First-principles data

VTi$_{3}$, slab model of the (110) surface, about 11 Å thick, with zirconium in place of the outermost titanium / GGA-PBEsol / work function Φ 3.1 eV
Al$_{2}$CuNi$_{3}$(110) (P4/mmm), 6.1 Å thick / r²SCAN / work function Φ 5.0 eV
Hf$_{2}$MgC(11$\bar{2}$0) (R$\bar{3}$m), 9.8 Å thick / LDA / work function Φ 3.5 eV
AuZn2Ga, (110) film, about 7 Å thick, with Ag for the outermost Au / GGA-PBEsol / work function Φ 4.5 eV
Al$_{2}$Ga$_{2}$Rh$_{3}$(0001) (R$\bar{3}$m), 6.7 Å thick / HISS+SOC / work function Φ 4.5 eV
Ru2PtAl3, (101) film, about 11 Å thick ({310} on the underlying cubic axes), with Ge for the outermost Al / BEEF-vdW / work function Φ 4.6 eV
Sn$_{2}$Pd$_{8}$Pt, slab model of the (001) surface, around 12 Å in thickness, indices relative to the ordered structure's axes, outermost Pd exchanged for Cu / HSE12s / work function Φ 4.2 eV
Cu$_{2}$AgCo(11$\bar{2}$0) (R3m), 5.2 Å thick / GGA-PBEsol / work function Φ 4.4 eV
Pt$_{2}$Hf$_{3}$Sc(010) (Pmc2$_{1}$), 8.1 Å thick / MS0 / work function Φ 3.6 eV
Zn$_{2}$Au$_{2}$Ti(001) (Cmcm), 4.3 Å thick / rev-vdW-DF2 / work function Φ 4.7 eV
SnTe5 (P2/m), (100) surface, 21.9 Å film / r²SCAN+D3(BJ)-ATM / work function Φ 5.3 eV
Zr2Se (P63/mmc), (11-20) surface, 6.9 Å film / r²SCAN+SOC / work function Φ 3.5 eV
TiTe(010) (Pnma), 11.0 Å thick / LDA / work function Φ 4.1 eV
Zn$_{2}$MnN$_{3}$(100) (Cmc2$_{1}$), 4.7 Å thick / WC (remark: not the ground state) / work function Φ 3.8 eV
Hf$_{6}$CN$_{5}$(010) (Cmmm), 20.4 Å thick / r²SCAN+rVV10+SOC / work function Φ 2.2 eV
InPt$_{3}$(0001) (P6$_{3}$/mmc), 11.5 Å thick / LDA / work function Φ 5.5 eV